Computed values

| Crystal | Symmetry | Case | Theory | Position of the highest filled 4f level by r2SCAN+U [eV] | Position of the lowest empty 4f level by r2SCAN+U [eV] |
|---|---|---|---|---|---|
| hexagonal GdNb3O6 | P6_322 | U: 5, valence: 3 | r²SCAN+U, with Gd³⁺ and U = 5 eV | -8.3 | 3.6 |
| orthorhombic GdScO3 | Pnma | U: 5, valence: 3 | r²SCAN+U, with Gd³⁺ and U = 5 eV | -4.9 | 7.0 |
| Tb12P3Se10 | R3 | U: 5, valence: 3 | r²SCAN+U, with Tb³⁺ and U = 5 eV | -4.7 | 1.4 |